Calculated properties

As4BeCdGe2 (space group I-4) by r2SCAN -> bulk modulus 69 GPa
diplatinum silicide (Pt2Si) (space group I4/mmm) by rev-vdW-DF2 (remark: without LO-TO splitting) -> highest zone-center phonon frequency 334 cm-1
AlBi2In3Sb2 (space group Fmm2) by PBEsol -> bulk modulus 41 GPa
ordered Mg0.25Cd0.75S (space group P-43m), -0.8% biaxial strain in the (001) plane by HSE06 -> calculated band gap 2.64 eV